DFT results

Mg3Te2Se (Cmc21), (100) surface by DD-RSH-CAM, as a correction to r²SCAN => DD-RSH-CAM ionization potential of the most stable surface 7.00 eV, DD-RSH-CAM electron affinity 2.95 eV